Computed values

tetragonal LaZnRhGe₂ [I4̄m2], neutral C in an interstitial position, 25-atom cell by r2SCAN+SOC → density of states within about 0.4 eV of the Fermi level 0.408 states/eV per atom
Sc8CS4 [R-3m], Zr substituting for Sc (4-fold site), 12.5% Zr by HSE12s → density of states within about 0.4 eV of the Fermi level 0.438 states/eV per atom
Ti4AlC3 [P63/mmc], B substituting for C (site 1 of 2), 5.56% B by hybrid DFT (HSE06) → density of states within about 0.4 eV of the Fermi level 0.208 states/eV per atom
hexagonal SrIr₂In₉ [P6/mmm], neutral Ir vacancy, 36-atom cell by hybrid DFT (HSE06) → density of states within about 0.4 eV of the Fermi level 0.282 states/eV per atom
tetragonal Y₅AuSe₄ [I4/m] by DFT (r2SCAN) → density of states within about 0.4 eV of the Fermi level 0.417 states/eV per atom
cubic ZrCoZnIn [F4̄3m] by DFT (r2SCAN) → density of states within about 0.4 eV of the Fermi level 0.443 states/eV per atom
Zr2TiNi [P4/mmm] by DFT (r2SCAN) → density of states within about 0.4 eV of the Fermi level 1.049 states/eV per atom
trigonal TiPdTe₄ [P3̄m1], Co substitutional on Pd, 1 in 4 by DFT-PBEsol → density of states within about 0.4 eV of the Fermi level 0.554 states/eV per atom
cubic Mo₃Cr [Pm3̄n], neutral Mo-on-Cr antisite defect, 32-atom cell by r2SCAN-L → density of states within about 0.4 eV of the Fermi level 0.751 states/eV per atom
TiRh3 [Pm-3m] by hybrid DFT (HSE06) → density of states within about 0.4 eV of the Fermi level 0.590 states/eV per atom
trigonal Ni₅Cu₇ [P3m1] by DFT (r2SCAN) → density of states within about 0.4 eV of the Fermi level 0.723 states/eV per atom, spin polarisation near the Fermi level -51.36 %, largest spin moment on one atom 0.636 μB
cubic HfCoNi₄ [F4̄3m], neutral Ni vacancy, 24-atom cell by DFT (r2SCAN) → density of states within about 0.4 eV of the Fermi level 0.788 states/eV per atom, spin polarisation near the Fermi level -42.98 %, net spin moment of the cell 10.31 μB, largest spin moment on one atom 1.812 μB
tetragonal ZrRh₅Si [P4/mmm] by AM05 → density of states within about 0.4 eV of the Fermi level 0.917 states/eV per atom
tetragonal YAu₂Al₄Si [P4/nmm], Pt substitutional on Au (5-fold site), 1 in 8 by r2SCAN+D3(BJ)-ATM+SOC → density of states within about 0.4 eV of the Fermi level 0.223 states/eV per atom
HfTiMoCu [P4mm] by optB88-vdW → density of states within about 0.4 eV of the Fermi level 0.905 states/eV per atom
CsCl-type ScPd, neutral Pd vacancy, 32-atom cell by DFT-PBEsol → density of states within about 0.4 eV of the Fermi level 0.751 states/eV per atom
hexagonal Pt₂Si₃ [P6₃/mmc], W substitutional on Si (4-fold site), 1 in 18 by rMS-RPBEl → density of states within about 0.4 eV of the Fermi level 0.312 states/eV per atom
delta-Pd₂Al₃, Ge substitutional on Pd, 8.33% Ge by DFT (LDA) → density of states within about 0.4 eV of the Fermi level 0.214 states/eV per atom
triclinic ordered In₂.₅Ga₀.₅N₂As [P1], Ge substitutional on As (next to 1 Ga and 3 In), 1 in 4 by DFT (r2SCAN) → density of states within about 0.4 eV of the Fermi level 0.067 states/eV per atom
MnCo5Ni4 [Pmmm] by hybrid DFT (HSE06) → density of states within about 0.4 eV of the Fermi level 0.374 states/eV per atom, spin polarisation near the Fermi level -45.74 %, largest spin moment on one atom 4.032 μB
tetragonal MoPt₄ [I4/mmm], Ag substitutional on Pt (next to 12 Pt), 12.5% Ag by hybrid DFT (HSE06) → density of states within about 0.4 eV of the Fermi level 0.629 states/eV per atom
orthorhombic Cu₁₄ZnSn [Amm2], neutral Cu vacancy (site 5 of 7), 48-atom cell by DFT-PBEsol → density of states within about 0.4 eV of the Fermi level 0.312 states/eV per atom
Y3Ir7B2 [C2/m], neutral Ir vacancy (6-fold site), 36-atom cell by hybrid DFT (HSE06) → density of states within about 0.4 eV of the Fermi level 0.546 states/eV per atom
orthorhombic Mg₂Rh₅B₄ [Fmmm], N substitutional on B, 8.33% N by rev-vdW-DF2 → density of states within about 0.4 eV of the Fermi level 0.217 states/eV per atom